Formula & Case & Functional & Remark & Segregation energy from the sixth atomic layer to an adatom's place (negative if favourable) [eV] & Segregation energy from the sixth atomic layer to the second atomic layer (negative if favourable) [eV] & Segregation energy from the sixth atomic layer to the fourth atomic layer (negative if favourable) [eV] \\
\hline
clean AlN(000-1)-(2×2) surface with Al adatoms & neutral In atom on Al's site, 1.00 nm² simulation cell & HSE06-D3(BJ)//r²SCAN+rVV10 & r2SCAN+rVV10 missed its lab check & -1.26 & -1.31 & -0.04 \\